[r²SCAN] hexagonal Ba3InCl3F6 (P6_3/m): main component V_zz of the EFG tensor at F = 6.45 ×10²¹ V/m², asymmetry parameter η of the F EFG tensor = 0.03